crystal, space group, case, method, result
SiTcW₈, Pmma, element: Si, r²SCAN, surface energy for the energetically favored orientation and termination 2.14 J m⁻²; WF of the most easily formed facet in its most stable termination 4.80 eV; Si fraction of the lowest-energy surface in top view 39 %
MgHfTi2, P-3m1, (0001) surface, r²SCAN, E_surf 0.99 J m⁻²
ordered TaSb₀.₂₅As₀.₇₅, Pmm2, -, r²SCAN+rVV10, magnetic moment 0.00 μ_B/atom
Ag3SiO4, C2/c, "neutral O vacancy, O-rich", r²SCAN, E_form 2.52 eV